{"compound": "substrate-free Hf0.5Zr0.5O2 film with a thickness of 8 cation layers, cut parallel to the (011) plane of the polar Pca21 crystal", "system": "polar c axis, alternating Hf/Zr planes, 2 × (F⁻ added to the positive face, O → F on the negative face) per 37 Å² surface cell", "method": "r2SCAN+rVV10", "remark": "not checked against measurements; it may have no barrier to the lower form; only metastable", "average nearest-neighbour bond length in cation plane 7 starting from the polarisation's positive face [Å]": 2.129, "average nearest-neighbour bond length in cation plane 8 starting from the polarisation's positive face [Å]": 2.043}